* m-HfO₂, Liᵢ–Mg_Hf complex, charge 0, spin 1/2, about C1 symmetry, nucleus: Hf with 7 O at 2.03 to 2.23 Å, 2.18 Å from the atom with the most spin: r2SCAN on HSE06 geometries (remark: this charge is never the stable one) Voronoi atomic spin population ρ -0.013 electrons
* 4H-SiC [P63mc], Ca on Si's site, 4H polytype, charge 0, spin 1, on the quasi-cubic site of Si, about Cs symmetry, nucleus: Si with 4 C at 1.85 to 1.88 Å, 1.85 Å from the atom with the most spin, mean of 2 alike: r2SCAN on HSE06 geometries Voronoi atomic spin population ρ -0.002 electrons
* Si-I, Liᵢ–V_Si complex, charge +1, spin 1, about C3v symmetry, nucleus: Si with 4 Si at 2.36 Å, 5.82 Å from the atom with the most spin, mean of 3 alike: PBEsol on HSE06 geometries Voronoi atomic spin population ρ 0.012 electrons